Simulation summary

Q: What does r2SCAN give for antipolar orthorhombic Pbca Hf0.5Zr0.5O2 with a lead cation fraction of 3.12% and a compensating oxygen-vacancy concentration of 1.56% of O sites (stress-free, one quasi-random Zr16Hf15PbO63 cell) (remark: not checked against measurements)?
A: The shortest edge of the pseudocubic cell is 5.023 Å, the middle edge of the pseudocubic cell is 5.103 Å and the longest edge of the pseudocubic cell is 5.266 Å.

Q: What does PBE0-D3(BJ)//ωB97X-D3(BJ) give for the gas-phase ligand exchange TaBr5 + Si2H6 → TaHBr4 + SiH3SiH2Br (remark: not checked against measurements)?
A: The reaction enthalpy at 298 K is 28.9 kJ/mol.

Q: What does harmonic transition-state theory on RPBE//rev-vdW-DF2 give for the splitting of CHCHCHCCH* into CHCCH* and C2H2* on the TaSi2(10-12) surface with silicon as the outermost layer (remark: the surface itself rearranges)?
A: The log10 of the backward rate constant in s⁻¹ (300 °C, per site at unit coverages) is 1.4.

Task: estimate the RPBE on r²SCAN+rVV10 geometries result for single Ni atom on a freestanding h-BN sheet, one layer thick, with a divacancy (remark: the same calculation in r2SCAN+rVV10 missed its lab check).
Answer: binding energy (at its deepest site, against the free atom, positive if bound) 6.46 eV, energy relative to the free atom (at the transition state for passing through) -6.05 eV, energy relative to an adatom on the pristine sheet (at its deepest site) -6.03 eV and energy relative to an adatom on the pristine sheet (at the transition state for passing through) -5.62 eV

Task: estimate the ωB97M-V//ωB97X-D3(BJ) result for gaseous Pd(allyl)⁺ (cation of: (allyl)palladium).
Answer: ground-state spin multiplicity 1

Q: What does r²SCAN on HSE06 geometries give for the hydrogen–vacancy complex (H_i–V_Ga) in GaAs (charge -1, spin 1/2, about Cs symmetry, nucleus: As with 4 Ga at 2.45 to 2.47 Å, 4.14 Å from the atom with the most spin, mean of 2 alike) (remark: probably depends on the cell's size; the isotropic part lacks core polarization; in a test radical the isotropic part was over 25% off the all-electron value)?
A: The isotropic ⁷⁵As hyperfine coupling a is 10.2 MHz and the axial ⁷⁵As hyperfine coupling b (A∥ = a + 2b) is 10.3 MHz.

Q: What does ωB97M-V//ωB97X-D3(BJ) give for gaseous Pd(OH)2 (name: dihydroxopalladium) (remark: not checked against measurements; spin-contaminated)?
A: The vertical ionization energy is 9.94 eV.

Q: What does LDA give for wurtzite GaN with 8.33% Dy on the cation sublattice (stress-free, one quasi-random Ga44Dy4N48 cell) (remark: not checked against measurements)?
A: The electromechanical coupling kt² is 3.4 %.

Task: estimate the r²SCAN + dilute-defect thermodynamics result for a silicon interstitial in ZrSi (Cmcm) (remark: not checked against measurements).
Answer: effective formation energy at low temperature (stoichiometric crystal) 4.63 eV

Q: What does transition-state theory on ωB97M-V//r²SCAN+rVV10 give for the reaction [C4H9S]* + Hf(NMe2)4 → NMe2* + [C4H9S]Hf(NMe2)3 (Hf(NMe2)4 = tetrakis(dimethylamido)hafnium) at a full inhibitor layer of butanethiol (bound by BuSH + OH* → C4H9S* + H2O; 3.0 per nm²), less one molecule per cell, on hydroxylated monoclinic ZrO2(-111) facet bearing 4.5 bridging OH groups per square nanometer (1.33 nm² cell, gas at 10 Pa) (remark: not checked against measurements; no saddle was found; the adsorbed product is only the whole precursor, with a bridging ligand; the products lie above the transition state; with estimated vibrations)?
A: The log10 of the net rate per site in s⁻¹, ignoring competing reactions (150 °C) is -6.4, the log10 of the net rate per site in s⁻¹, ignoring competing reactions (250 °C) is -4.5 and the log10 of the net rate per site in s⁻¹, ignoring competing reactions (350 °C) is -3.2.

Q: What does ωB97M-V//PBE0-D3(BJ) give for the gas-phase reaction GaH2(NHtBu) → GaH2 + NHtBu (remark: not checked against measurements)?
A: The bond dissociation enthalpy at 298 K is 363.0 kJ/mol, the Gibbs energy of reaction at 298 K and 1 bar is 310 kJ/mol, the Gibbs energy of reaction at 500 K and 1 bar is 274 kJ/mol and the Gibbs energy of reaction at 700 K and 1 bar is 237 kJ/mol.

Q: What does r2SCAN give for copper at the Σ7 (321)[-111] symmetric tilt grain boundary in body-centered cubic molybdenum (substituting on the most compressed Mo site, one solute atom per 0.93 nm²) (remark: this method missed its lab check)?
A: The segregation energy from a substitutional site in bulk Mo (negative if bound) is -1.02 eV.

Q: What does HSE06 on r²SCAN geometries give for an O atom (bonded to 3 Ga at 1.88 to 1.91 Å) in amorphous InGaZnO4 (cooled at 270 K/ps) (defect-free, quenched sample 2) (remark: such values missed their lab check; a learned potential made the glass)?
A: The quadrupole coupling C_Q of ¹⁷O is 5.47 MHz.

Task: estimate the ωB97M-V/C-PCM//B3LYP-D4 with no outer waters and a literature proton hydration energy result for the aqueous equilibrium [GeCl3(OH)2]⁻ + H2O ⇌ [GeCl3(OH)3]²⁻ + H⁺ (remark: the same calculation in ωB97M-V/SMD missed its lab check).
Answer: pKa at 25 °C 10.5

Q: What does transition-state theory on RPBE//r²SCAN+rVV10 give for the etch step *RhCl2 + *Cl → RhCl3(g) (the Rh is an adatom, and takes Cl from the terrace) on Rh(111) at a terrace loading of 6.0 Cl/nm² (0.99 nm² cell) (remark: not checked against measurements; another form of the site takes a further ligand with no barrier; its electronic state is in doubt; r2SCAN+rVV10's magnetism here may be an artefact; the products lie above the transition state)?
A: The log10 of the rate constant of crossing the barrier in s⁻¹ (25 °C) is 8.5, the log10 of the rate constant of crossing the barrier in s⁻¹ (250 °C) is 10.1 and the log10 of the rate constant of crossing the barrier in s⁻¹ (600 °C) is 11.0.

Q: What does PBE0-D3(BJ)//ωB97X-D3(BJ) give for gas-phase CH3CHF⁺ production via e⁻ + CH3CHFCH3 → CH3CHF⁺ + CH3 + 2e⁻ (parent molecule: 2-fluoropropane)?
A: The thermochemical threshold energy at 0 K is 11.66 eV.

Q: What does HSE06-D3(BJ)//r²SCAN+rVV10 with a ωB97M-V cluster correction give for the etch step (*N)2(*NH)Si(OH) + HCl(g) → (*N)2SiCl(OH)···*NH2 (HCl adding across the Si-N back bond (to *NH)) on β-Si3N4(0001) with 6.0 × 10¹⁴ OH/cm² and 6.0 × 10¹⁴ NH/cm² (1.50 nm² cell) (remark: not checked against measurements; the surface is metastable, as it has a lower form)?
A: The adsorption energy before reaction (negative if bound) is -0.31 eV.

Q: What does HSE06-D3(BJ)//r²SCAN+rVV10 with a ωB97M-V cluster correction give for the etch step (*O)3Si(SH) + HF(g) + H2O(g) → (*O)2SiF(SH) + *OH + H2O(g) (HF breaking the Si-O back bond, with H2O as the proton's relay) on low-cristobalite SiO2(101) carrying 4.9 single silanol (≡Si–OH) sites per nm² (1.63 nm² cell) (remark: r2SCAN+rVV10 missed its lab check on barriers)?
A: The activation barrier (from the adsorbed state) is 1.41 eV, the transition-state energy (relative to the separated reactants) is 0.16 eV and the reverse barrier (from the adsorbed products) is 0.18 eV.

Q: What does transition-state theory on optB88-vdW//r²SCAN+rVV10 give for the reaction Si-H* + MoO2Cl2 → Si-Cl* + MoHO2Cl at a full inhibitor layer of butylphosphonic acid (bound by BuPO3H2 + H* → PC4H10O3* + H2; 5.1 per nm²), less one molecule per cell, on Si(100)-2×1:H, with a single H on every dimer atom (1.18 nm² cell, gas at 10 Pa) (remark: not checked against measurements; from a constrained structure, not a true saddle; with estimated vibrations)?
A: The Arrhenius activation energy of the reaction from the adsorbed state (400 °C) is 1.65 eV, the log10 of the rate constant of the reaction from the adsorbed state in s⁻¹ (400 °C) is 0.9, the log10 of the reverse rate constant in s⁻¹ (400 °C) is 4.7 and the log10 of the reaction probability per collision (400 °C) is -10.0.

Task: estimate the r²SCAN+rVV10 result for a single niobium adatom on a bare TiN(100) surface (remark: the program warned about an electronic state).
Answer: distance to the nearest N atom (at its lowest site) 1.93 Å, height above the clean surface's outermost atom (at its lowest site) 1.84 Å, Bader charge (at its lowest site) 0.11 e and magnitude of its Hirshfeld spin moment (at its lowest site) 0.00 μB

Task: estimate the RPBE + defect scattering theory result for off-center substitutional O at the Ti site in TiSi2 (Fddd) (with a the shortest axis and c the longest) (remark: not checked against measurements).
Answer: residual resistivity in the dilute limit (averaged over directions) 26.8 μΩ cm per at.%

Q: What does harmonic transition-state theory on optB88-vdW//rev-vdW-DF2 give for the reaction Al(C2H5)2* + Ta(CH3)3Cl2* → Al(C2H5)2Cl* + Ta(CH3)3Cl* on Al-terminated Al3Ta(110) (remark: the same calculation in rev-vdW-DF2 missed its lab check on barriers)?
A: The log10 of the backward rate constant in s⁻¹ (300 °C, per site at unit coverages) is -1.5.

Q: What does binary-encounter-Bethe (BEB) theory on Hartree-Fock orbitals with an ωB97M-V threshold give for gaseous IrH3 (name: iridium trihydride) (remark: not checked against measurements; its ionization threshold is unsure; Hartree-Fock's electronic state may differ from DFT's; may be too high, from the shift of the highest orbital)?
A: The peak total electron-impact ionization cross section is 9.14 Å² and the electron energy at the peak of the ionization cross section is 63 eV.

Q: What does r2SCAN give for migration of the oxygen interstitial in IrSi (Pnma) (remark: not checked against measurements; one hop wasn't confirmed by a DFT saddle, so a barrier may be higher)?
A: The migration barrier for diffusion in three dimensions (without zero-point energy) is 1.09 eV and the migration barrier for diffusion in three dimensions (with zero-point energy) is 1.06 eV.